DFT results

Task: estimate the r²SCAN+rVV10 result for NaCl-type SnSb.
Answer: bulk modulus 61 GPa

Q: What does r²SCAN give for Ti3Zn3O [Fd-3m, No. 227]?
A: The bulk modulus is 148 GPa.

Task: estimate the r²SCAN result for Hf2Ge [I4/mcm, No. 140].
Answer: bulk modulus 142 GPa

Q: What does r²SCAN give for Gd2CoSn6 [Cmmm]?
A: The bulk modulus is 67 GPa.